Simulation summary

When SnAgSc (space group Pnma) is calculated with r2SCAN, the modulus of elasticity in shear is 39 GPa and the Young's modulus of elasticity is 102 GPa.
When hcp MoH is calculated with PBE, the modulus of elasticity in shear is 149 GPa and the Young's modulus of elasticity is 375 GPa.
We ran PBE on Ga2Au6Mg (space group P-62m) and found that its modulus of elasticity in shear is 18 GPa and its Young's modulus of elasticity is 52 GPa.
We ran r2SCAN on ZrLiCsSe3 (space group Cmcm) (spin-unpolarized) and found that its modulus of elasticity in shear is 22 GPa and its Young's modulus of elasticity is 54 GPa.
When ThNi2Ge2 (space group I4/mmm) is calculated with r2SCAN, the modulus of elasticity in shear is 49 GPa and the Young's modulus of elasticity is 133 GPa.
When chalcopyrite CuAlS2 (space group I-42d) is calculated with r2SCAN, the modulus of elasticity in shear is 38 GPa and the Young's modulus of elasticity is 100 GPa.
We ran r2SCAN on Au2PbO2 (space group C2/c) and found that its modulus of elasticity in shear is 18 GPa and its Young's modulus of elasticity is 50 GPa.
We ran r2SCAN+rVV10 on AuTlRb2S2 (space group C2/c) and found that its modulus of elasticity in shear is 5 GPa and its Young's modulus of elasticity is 14 GPa.
When ordered W0.5Mo0.5Pt (space group P4/mmm) is calculated with r2SCAN, the modulus of elasticity in shear is 154.6 GPa and the Young's modulus of elasticity is 397 GPa.
We ran r2SCAN on GaMn3Ti2 (space group C2/m) and found that its modulus of elasticity in shear is 82.6 GPa and its Young's modulus of elasticity is 190 GPa.
We ran r2SCAN on Co2GeSe3 (space group P21) and found that its modulus of elasticity in shear is 91 GPa and its Young's modulus of elasticity is 218 GPa.
When CoPrSi3 (space group I4mm) is calculated with PBE, the modulus of elasticity in shear is 69.9 GPa and the Young's modulus of elasticity is 175 GPa.